{"formula": "C5Nb2Ta4", "sg": "C2/m", "xc": "DFT-r2SCAN", "crystallographic density D_x [g/cm3]": 12.15, "energy relative to the most stable decomposition products [meV per atom]": 5, "cohesive energy [eV per atom]": 8.23, "electronic density of states at the Fermi level N(E_F) [per eV per atom]": 0.33}
{"formula": "CaPb3", "sg": "Pm-3m", "xc": "DFT-r2SCAN", "crystallographic density D_x [g/cm3]": 9.26, "energy relative to the most stable decomposition products [meV per atom]": -49, "cohesive energy [eV per atom]": 3.04, "electronic density of states at the Fermi level N(E_F) [per eV per atom]": 0.26}
{"formula": "Lu2CdSe4", "sg": "Fd-3m", "xc": "DFT-r2SCAN", "crystallographic density D_x [g/cm3]": 6.68, "energy relative to the most stable decomposition products [meV per atom]": -6, "cohesive energy [eV per atom]": 4.55, "experiment": "density 6.7 g/cm³ (spinel)"}
{"formula": "Hf3Ir", "sg": "I-42m", "xc": "r²SCAN+rVV10", "crystallographic density D_x [g/cm3]": 15.21, "energy relative to the most stable decomposition products [meV per atom]": 23, "cohesive energy [eV per atom]": 7.49, "electronic density of states at the Fermi level N(E_F) [per eV per atom]": 0.96}
{"formula": "high quartz (O2Si)", "xc": "DFT-r2SCAN", "crystallographic density D_x [g/cm3]": 2.44, "energy relative to the most stable decomposition products [meV per atom]": 11, "cohesive energy [eV per atom]": 6.43, "experiment": "density 2.53 g/cm³ (β-quartz), cohesive energy 1859 kJ/mol (β-quartz, 873 K, enthalpy of atomisation from thermochemical data)"}
{"formula": "YSbO4", "sg": "P21/c", "xc": "DFT-r2SCAN", "crystallographic density D_x [g/cm3]": 6.07, "energy relative to the most stable decomposition products [meV per atom]": -62, "cohesive energy [eV per atom]": 5.60}
{"formula": "Cu4HfSe4", "sg": "P-43m", "xc": "DFT-r2SCAN", "crystallographic density D_x [g/cm3]": 6.69, "energy relative to the most stable decomposition products [meV per atom]": 53, "cohesive energy [eV per atom]": 4.13}
{"formula": "cubic BaTiO3", "sg": "Pm-3m", "xc": "DFT-r2SCAN", "crystallographic density D_x [g/cm3]": 6.08, "energy relative to the most stable decomposition products [meV per atom]": 9, "cohesive energy [eV per atom]": 6.45, "experiment": "density 6 g/cm³ (cubic perovskite, approximate)"}
{"formula": "BeP2", "sg": "C2/c", "xc": "r²SCAN+rVV10", "crystallographic density D_x [g/cm3]": 2.50, "energy relative to the most stable decomposition products [meV per atom]": -218, "cohesive energy [eV per atom]": 4.06, "experiment": "BeP2 (phase not stated): density 2.49 g/cm³"}
{"formula": "Na2Sn3Zn", "sg": "Cm", "xc": "DFT-r2SCAN", "crystallographic density D_x [g/cm3]": 4.96, "energy relative to the most stable decomposition products [meV per atom]": 24, "cohesive energy [eV per atom]": 2.40, "electronic density of states at the Fermi level N(E_F) [per eV per atom]": 0.20}
{"formula": "Cu2NiTeO6", "sg": "I212121", "xc": "r²SCAN+U", "crystallographic density D_x [g/cm3]": 6.24, "energy relative to the most stable decomposition products [meV per atom]": 15}
{"formula": "HfS2", "sg": "P-3m1", "xc": "DFT-r2SCAN", "crystallographic density D_x [g/cm3]": 5.70, "energy relative to the most stable decomposition products [meV per atom]": -96, "cohesive energy [eV per atom]": 5.89, "experiment": "density 6.03 g/cm³"}